Calculations on La on Zr's site next to interstitial H in HfZrO4 (Pc) (polar orthorhombic phase, Hf and Zr in alternate (001) planes, charge 0) with r2SCAN (remark: such values missed their lab check, which had only other elements) yield an initial-state Zr 3d core-level shift ΔE_B with respect to the perfect crystal for the atom at 3.0 Å from the defect centre of 0.11 eV and an initial-state Zr 3d core-level shift ΔE_B with respect to the perfect crystal for the atom at 4.0 Å from the defect centre of -0.03 eV.